We ran r2SCAN on AuGaMn2 [I4/mmm, no. 139] and found that its ρ is 9.92 g cm⁻³, its energy above the convex hull of competing phases is 47 meV atom⁻¹, its crystal binding energy relative to isolated atoms is 3.43 eV atom⁻¹ and its N(E_F) is 0.47 per eV per atom.
We ran r2SCAN+rVV10 on La2MgPtSe5 [Pc, no. 7] and found that its ρ is 6.75 g cm⁻³, its energy above the convex hull of competing phases is 46 meV atom⁻¹ and its crystal binding energy relative to isolated atoms is 5.00 eV atom⁻¹.
When Au2GeP2Si [P1, no. 1] is calculated with r2SCAN+rVV10, the ρ is 8.03 g cm⁻³, the energy above the convex hull of competing phases is -17 meV atom⁻¹ and the crystal binding energy relative to isolated atoms is 4.14 eV atom⁻¹.
We ran r2SCAN on Cu2Ni3W [P-3m1, no. 164] and found that its ρ is 11.57 g cm⁻³, its energy above the convex hull of competing phases is 191 meV atom⁻¹, its crystal binding energy relative to isolated atoms is 4.81 eV atom⁻¹ and its N(E_F) is 0.91 per eV per atom.
We ran r2SCAN+rVV10 on VNi3P3 [Pnma] and found that its ρ is 6.21 g cm⁻³, its energy above the convex hull of competing phases is 83 meV atom⁻¹, its crystal binding energy relative to isolated atoms is 4.90 eV atom⁻¹ and its N(E_F) is 0.29 per eV per atom.
When Cr2Mn3 [I4/mmm, no. 139] is calculated with r2SCAN+rVV10, the ρ is 6.74 g cm⁻³, the energy above the convex hull of competing phases is 24 meV atom⁻¹, the crystal binding energy relative to isolated atoms is 3.55 eV atom⁻¹ and the N(E_F) is 0.43 per eV per atom.
We ran r2SCAN+rVV10 on SmPtGeBr7 [C2/m] and found that its ρ is 5.39 g cm⁻³ and its energy above the convex hull of competing phases is 38 meV atom⁻¹.
We ran r2SCAN on FeN6Ta3 [Pna2_1, no. 33] and found that its ρ is 9.70 g cm⁻³, its energy above the convex hull of competing phases is 100 meV atom⁻¹ and its crystal binding energy relative to isolated atoms is 6.68 eV atom⁻¹.
When Cu2Zn3S4 [P-4m2] is calculated with r2SCAN+rVV10, the ρ is 4.74 g cm⁻³, the energy above the convex hull of competing phases is 75 meV atom⁻¹ and the crystal binding energy relative to isolated atoms is 3.49 eV atom⁻¹.
We ran r2SCAN+U+rVV10 on F7LaV [P2_1/c, no. 14] and found that its ρ is 4.61 g cm⁻³ and its energy above the convex hull of competing phases is 13 meV atom⁻¹.
We ran r2SCAN on In6Nb3Si [P2/m, no. 10] and found that its ρ is 7.79 g cm⁻³, its energy above the convex hull of competing phases is 111 meV atom⁻¹, its crystal binding energy relative to isolated atoms is 3.98 eV atom⁻¹ and its N(E_F) is 0.42 per eV per atom.
We ran r2SCAN on NbCoB [Pmma] and found that its ρ is 8.14 g cm⁻³, its energy above the convex hull of competing phases is 17 meV atom⁻¹, its crystal binding energy relative to isolated atoms is 6.33 eV atom⁻¹ and its N(E_F) is 0.27 per eV per atom.
We ran r2SCAN on post-aragonite CCaO3 and found that its ρ is 3.16 g cm⁻³, its energy above the convex hull of competing phases is 139 meV atom⁻¹ and its crystal binding energy relative to isolated atoms is 5.94 eV atom⁻¹. When CCaO3 (R-3c) is measured, the cohesive energy is 5.916 eV per atom. When CCaO3 (calcite, R-3c) is measured, the density is 2.71 g/cm³ (298 K).
When GaNiSc2 [Fm-3m, no. 225] is calculated with r2SCAN, the ρ is 5.26 g cm⁻³, the energy above the convex hull of competing phases is 52 meV atom⁻¹, the crystal binding energy relative to isolated atoms is 4.44 eV atom⁻¹ and the N(E_F) is 0.57 per eV per atom.
When NbP2Se7 [C2/m, no. 12] is calculated with r2SCAN+rVV10, the ρ is 4.66 g cm⁻³, the energy above the convex hull of competing phases is -5 meV atom⁻¹ and the crystal binding energy relative to isolated atoms is 3.64 eV atom⁻¹.
When Hf4Ta3 [P6/mmm] is calculated with r2SCAN, the ρ is 14.56 g cm⁻³, the energy above the convex hull of competing phases is 138 meV atom⁻¹, the crystal binding energy relative to isolated atoms is 6.91 eV atom⁻¹ and the N(E_F) is 1.37 per eV per atom.
When CsCuF4 [C2/c] is calculated with r2SCAN+U, the ρ is 4.48 g cm⁻³.
We ran r2SCAN+U+rVV10 on MnO5RhSe [P1, no. 1] and found that its ρ is 5.65 g cm⁻³, its energy above the convex hull of competing phases is 72 meV atom⁻¹ and its N(E_F) is 0.18 per eV per atom.
When Ag3Al [I4/mmm, no. 139] (no spin) is calculated with r2SCAN, the ρ is 8.75 g cm⁻³, the crystal binding energy relative to isolated atoms is 3.08 eV atom⁻¹ and the N(E_F) is 0.301 per eV per atom. When Ag3Al (Mn type (cP20), P4332) is measured, the density is 8.7 g/cm³.
We ran r2SCAN on B3Li2N3O [Pm, no. 6] and found that its ρ is 2.33 g cm⁻³ and its crystal binding energy relative to isolated atoms is 5.83 eV atom⁻¹.
When GeHfTe3 [Pnma, no. 62] is calculated with r2SCAN+rVV10, the ρ is 6.64 g cm⁻³, the energy above the convex hull of competing phases is 39 meV atom⁻¹ and the crystal binding energy relative to isolated atoms is 4.22 eV atom⁻¹.
When MgSc4Si2 [C2/m, no. 12] is calculated with r2SCAN, the ρ is 2.92 g cm⁻³, the energy above the convex hull of competing phases is 148 meV atom⁻¹, the crystal binding energy relative to isolated atoms is 4.36 eV atom⁻¹ and the N(E_F) is 0.56 per eV per atom.
When CuGa3O6 [R-3, no. 148] is calculated with r2SCAN, the ρ is 6.39 g cm⁻³, the energy above the convex hull of competing phases is 35 meV atom⁻¹ and the crystal binding energy relative to isolated atoms is 4.63 eV atom⁻¹.
We ran r2SCAN+rVV10 on BiCl5Sn [C2, no. 5] and found that its ρ is 4.59 g cm⁻³, its energy above the convex hull of competing phases is 7 meV atom⁻¹ and its crystal binding energy relative to isolated atoms is 3.01 eV atom⁻¹.
We ran r2SCAN on Al2N3Zr [R3m, no. 160] and found that its ρ is 4.64 g cm⁻³, its crystal binding energy relative to isolated atoms is 6.13 eV atom⁻¹ and its N(E_F) is 0.064 per eV per atom.
We ran r2SCAN+U on AgCaCoF6 [P-1, no. 2] and found that its ρ is 4.44 g cm⁻³, its energy above the convex hull of competing phases is 63 meV atom⁻¹ and its N(E_F) is 0.33 per eV per atom.
When Ge2Sc5 [P4/mmm, no. 123] is calculated with r2SCAN, the ρ is 4.04 g cm⁻³, the energy above the convex hull of competing phases is 106 meV atom⁻¹, the crystal binding energy relative to isolated atoms is 4.58 eV atom⁻¹ and the N(E_F) is 0.57 per eV per atom.
When Ge4La5Y [Cc, no. 9] is calculated with r2SCAN, the ρ is 6.00 g cm⁻³, the energy above the convex hull of competing phases is 54 meV atom⁻¹, the crystal binding energy relative to isolated atoms is 4.80 eV atom⁻¹ and the N(E_F) is 0.55 per eV per atom.
We ran r2SCAN on Co3MoN4 [R3m, no. 160] and found that its ρ is 7.34 g cm⁻³, its energy above the convex hull of competing phases is 144 meV atom⁻¹, its crystal binding energy relative to isolated atoms is 4.91 eV atom⁻¹ and its N(E_F) is 0.19 per eV per atom.
We ran r2SCAN+rVV10 on Ni3S4Zn [R-3m, no. 166] and found that its ρ is 5.31 g cm⁻³, its energy above the convex hull of competing phases is 94 meV atom⁻¹ and its crystal binding energy relative to isolated atoms is 4.12 eV atom⁻¹.
When In2PtTe5 [P6_3mc, no. 186] is calculated with r2SCAN+rVV10, the ρ is 7.75 g cm⁻³, the energy above the convex hull of competing phases is 127 meV atom⁻¹, the crystal binding energy relative to isolated atoms is 3.29 eV atom⁻¹ and the N(E_F) is 0.29 per eV per atom.
When MgCu4Sn-type MgNi4Y is calculated with r2SCAN, the ρ is 6.90 g cm⁻³, the energy above the convex hull of competing phases is -41 meV atom⁻¹, the crystal binding energy relative to isolated atoms is 4.41 eV atom⁻¹ and the N(E_F) is 0.60 per eV per atom.